Calculated properties

1. Fe3Zn [Fm-3m]: DFT-r2SCAN enthalpy of formation 0.04 eV atom⁻¹
2. orthorhombic Hf₄BeN₂ [#63]: DFT-r2SCAN enthalpy of formation -1.23 eV atom⁻¹